SrInGa (Imm2) by r2SCAN meta-GGA → formation energy -0.56 eV/atom
CoSbSe (Pmn2_1, #31) by r2SCAN meta-GGA → formation energy -0.30 eV/atom
Cr2VI6 (chromium vanadium iodide) (C2/m, #12) by r2SCAN+U+rVV10 → formation energy -0.62 eV/atom
SrBiMn2O6 (strontium bismuth manganese oxide) (Cm, #8) by r2SCAN+U → formation energy -2.12 eV/atom
intermetallic Zr2RhAu (Amm2, #38) by r2SCAN meta-GGA → formation energy -0.73 eV/atom
C10H14N2O4S (P-1, #2) by r2SCAN+rVV10 → formation energy -0.34 eV/atom
CsCeCu2As2 (cesium cerium copper arsenide) (P-3m1, #164) by r2SCAN meta-GGA → formation energy -0.78 eV/atom
PtGe2 (platinum germanide) (Cmce, #64) by r2SCAN meta-GGA → formation energy -0.24 eV/atom
RhNiYB2C (I-4m2, #119) by r2SCAN meta-GGA → formation energy -0.67 eV/atom
Ca2AgOsO6 (calcium silver osmium oxide) (R3, #146) by r2SCAN meta-GGA → formation energy -1.85 eV/atom
AuCm3O6 (P-1, #2) by r2SCAN meta-GGA → formation energy -2.75 eV/atom
RbTlSnS3 (rubidium thallium tin sulfide) (Cmcm, #63) by r2SCAN+rVV10 → formation energy -0.80 eV/atom
La6Ru2PtCl3 (lanthanum ruthenium platinum chloride) (C2/m, #12) by r2SCAN+rVV10 → formation energy -1.36 eV/atom
BaNbF6 (barium niobium fluoride) (C2/m, #12) by r2SCAN meta-GGA → formation energy -3.66 eV/atom
intermetallic Mn2TaAl (P4/mmm, #123) by r2SCAN meta-GGA → formation energy -0.18 eV/atom
NaLiCu2F8 (sodium lithium copper fluoride) (I422, #97) by r2SCAN meta-GGA → formation energy -2.11 eV/atom
intermetallic TaPd4In (C2/m, #12) by r2SCAN meta-GGA → formation energy -0.46 eV/atom
Ba3Sn2N2 (P21/m) by r2SCAN+rVV10 → formation energy -0.75 eV/atom
H3OPF6 (P-1, #2) by r2SCAN+rVV10 → formation energy -2.20 eV/atom
omega-WB2 by r2SCAN meta-GGA → formation energy -0.33 eV/atom
Rb2LiCuCl6 (rubidium lithium copper chloride) (Fm-3m, #225) by r2SCAN meta-GGA → formation energy -1.55 eV/atom
MnCaP2O7 (P2_1/c, #14) by r2SCAN+U → formation energy -2.78 eV/atom
LaAu4Al8Si (I4/mmm) by r2SCAN meta-GGA → formation energy -0.59 eV/atom
Mn5As4 (manganese arsenide) (Cmc2_1, #36) by r2SCAN meta-GGA → formation energy -0.42 eV/atom
intermetallic Ba2Au3Zn4Bi (P-4m2, #115) by r2SCAN meta-GGA → formation energy -0.50 eV/atom
Ba2Mn2TiSi2O13P (P-1, #2) by r2SCAN+U → formation energy -2.97 eV/atom
Ti2CoIr2CuAl2 (P-4m2) by r2SCAN meta-GGA → formation energy -0.81 eV/atom
intermetallic MgZrRh4Zn2 (P4/mmm, #123) by r2SCAN meta-GGA → formation energy -0.69 eV/atom
Ac2NpPuN6 (actinium neptunium plutonium nitride) (P2_1/c, #14) by r2SCAN meta-GGA → formation energy -1.42 eV/atom
CaGa4Al2 (Cmcm) by r2SCAN meta-GGA → formation energy -0.26 eV/atom
Tl3InV2F9 (C2/m) by r2SCAN+U → formation energy -2.46 eV/atom
intermetallic La8Ir4Au (R-3m, #166) by r2SCAN meta-GGA → formation energy -0.73 eV/atom